{"formula": "thortveitite-type In2Ge2O7", "sg": "C2/m", "case": "Co substituting for Ge, 1 in 8", "xc": "GGA-PBEsol", "net spin moment of the cell [μB]": 5, "largest spin moment on one atom [μB]": 2.913}
{"formula": "KAuC2", "sg": "P4/mmm", "case": "neutral Au vacancy, 32-atom cell", "xc": "r2SCAN meta-GGA", "remark": "doubtful: the moment doesn't fit the electron count, so bands are partly filled on this k-mesh", "net spin moment of the cell [μB]": 0.785, "largest spin moment on one atom [μB]": 0.130}
{"formula": "CrMgF₆", "sg": "R-3", "case": "Fe_Cr, 1 out of 4", "xc": "r2SCAN+rVV10", "net spin moment of the cell [μB]": 10, "largest spin moment on one atom [μB]": 3.533}
{"formula": "GeHfO3", "sg": "R3m", "case": "Ta substituting for Hf, 1 in 9", "xc": "r2SCAN meta-GGA", "net spin moment of the cell [μB]": 0.998, "largest spin moment on one atom [μB]": 0.584}
{"formula": "RuLaBa₂O₆", "sg": "P-1", "case": "As_O (site 3 of 3), 1 out of 18", "xc": "EV93", "remark": "not the ground state", "net spin moment of the cell [μB]": 7.997, "largest spin moment on one atom [μB]": 1.893}
{"formula": "TlSe-type GaInTe₂", "case": "Ni_Ga, 1 out of 8", "xc": "TASK", "remark": "doubtful: the moment doesn't fit the electron count, so bands are partly filled on this k-mesh", "net spin moment of the cell [μB]": 2.182, "largest spin moment on one atom [μB]": 1.224}
{"formula": "VMg₅O₆", "sg": "C2/m", "case": "neutral Va_Mg (site 1 of 3), 36-atom supercell", "xc": "GGA-PBEsol", "net spin moment of the cell [μB]": 7, "largest spin moment on one atom [μB]": 1.868}
{"formula": "α-V2O5", "sg": "Pmmn", "case": "P substituting for O (2-fold site), 5% P", "xc": "GGA-PBEsol", "net spin moment of the cell [μB]": 3.001, "largest spin moment on one atom [μB]": 0.597}
{"formula": "AlGa₄In₂Sb₇", "sg": "Imm2", "case": "neutral In_Sb (next to 1 Al and 3 Ga), 28-atom supercell", "xc": "r2SCAN meta-GGA", "remark": "doubtful", "net spin moment of the cell [μB]": 0.222, "largest spin moment on one atom [μB]": 0.032}
{"formula": "orthorhombic ScGdO₃", "case": "Rh_Gd, 1 out of 8", "xc": "r2SCAN meta-GGA", "net spin moment of the cell [μB]": 49, "largest spin moment on one atom [μB]": 6.753}
{"formula": "alpha-Li₂O", "case": "Sc_Li, 1 out of 32", "xc": "r2SCAN meta-GGA", "net spin moment of the cell [μB]": 2, "largest spin moment on one atom [μB]": 0.471}
{"formula": "Sr2GeSe4", "sg": "Ama2", "case": "Cl substituting for Se (3-fold site), 1 in 16", "xc": "GGA-PBEsol", "net spin moment of the cell [μB]": 1, "largest spin moment on one atom [μB]": 0.216}
{"formula": "Ti₃Si₅C₈", "sg": "Pm", "case": "B_Si (site 4 of 5), 1 out of 10", "xc": "GGA-PBEsol", "net spin moment of the cell [μB]": 0.970, "largest spin moment on one atom [μB]": 0.153}
{"formula": "lithium niobate-type TiMgO₃", "case": "Mn_Ti, 12.5% Mn substitution", "xc": "vdW-DF-cx", "net spin moment of the cell [μB]": 3, "largest spin moment on one atom [μB]": 2.569}
{"formula": "Mn₂WSi", "sg": "P4/mmm", "case": "Ge_Si, 1 out of 8", "xc": "HSE12", "remark": "doubtful", "net spin moment of the cell [μB]": 0.000}
{"formula": "Ti₃HfMg₂O₁₀", "sg": "Cm", "case": "Ti-site vanadium (site 3 of 3), 16.7% V substitution", "xc": "GGA-PBEsol", "net spin moment of the cell [μB]": 1, "largest spin moment on one atom [μB]": 0.722}